{"compound": "WSeTe", "space_group": "Cmc2₁", "method": "B3LYP", "remark": "doubtful: it includes the strain energy of another functional's geometry", "E − E(Pnnm ordering) [meV/atom]": 21.53}